| Compound | Case | Method | Remark | Bond-averaged F-Ti ICOHP for added F atoms with Ti coordination number 2 [eV] | Mean F-Ti bond order (ICOBI) for added F bonded to 2 Ti |
|---|---|---|---|---|---|
| initially bare anatase TiO2(001) surface at an adsorbed HF coverage of 0.8 nm⁻² | 1.28 nm² slab cell | r2SCAN+rVV10 | a rebuilt layer, which a real surface needn't reach; from a provisional projection; the starting surface has a lower form | -3.07 | 0.38 |